Computed values

We ran rev-vdW-DF2 on SiCH3* decomposition to CH3* + Si* on the mixed Si–Ti termination of Ti5Si3(0001) (remark: the program warned about an electronic state; the barrier may be too low, as DFT didn't follow the whole path) and found that its stretched C-Si bond length in the TS geometry (bond breaking) is 2.85 Å, its transition-state imaginary-mode wavenumber with immobile slab atoms, sign dropped is 122 cm-1 and its ZPE correction to E_a,fwd is -0.07 eV. We ran DFT-r2SCAN on Ga on Zr's site next to Hf on Zr's site in monoclinic ZrO2 [P21/c] (charge -1, atom: Hf with 7 O at 2.04 to 2.25 Å, part of the defect) and found that its net Bader charge on Hf in the ground state is 2.65 e. When Cr_Zn in ZnSe (net spin 3 μB at charge +1 and 4 μB at charge 0) is calculated with DFT-r2SCAN, the ΔQ (+1/0) is 3.07 amu^½ Å and the largest atom displacement on changing charge state, +1/0 is 0.16 Å. When Sb_Cd in cubic Mg3CdTe4 [P-43m] (an ordered alloy) is calculated with DFT-HSE06 (remark: a charge may not be stable), the highest stable charge state is 2 e.